Calculated properties

1. ZnPbS2 (space group P4mm): optB88-vdW lowest optical phonon at the zone centre (negative if imaginary) 49.61 cm⁻¹
2. rhombohedral Sb (space group R-3m, no. 166), uniaxial strain ∥ [11-20]: +0.5%: DFT-PBE lowest optical phonon at the zone centre (negative if imaginary) 100.9 cm⁻¹